r2SCAN predicts that the Va(N)–Sc(Al) pair in AlN (charge state +1) (remark: such values missed their lab check, which had only other elements) has an initial-state Al 2p core-level shift (CLS) in binding energy vs. pristine bulk, mean over 3 atoms 2.4 Å from the defect centre of 1.02 eV and an initial-state Al 2p core-level shift (CLS) in binding energy vs. pristine bulk, mean over 2 atoms 3.3 Å from the defect centre of 0.45 eV.
r2SCAN predicts that the O(i)–La(Al) pair in sapphire (Al2O3) (charge state 0) (remark: such values missed their lab check, which had only other elements) has an initial-state Al 2p core-level binding-energy shift relative to the perfect crystal (single atom 2.6 Å from the defect center, lower value of the 2 inequivalent sites at that distance) of -0.07 eV, an aluminum 2p initial-state chemical shift in binding energy, referenced to the perfect lattice and averaged over the 2 atoms in the higher-valued of 2 distinct sets lying 2.6 Å from the centre of the defect of 0.09 eV and an initial-state Al 2p BE shift vs. pristine bulk (one atom, 2.9 Å from defect center) of -0.39 eV.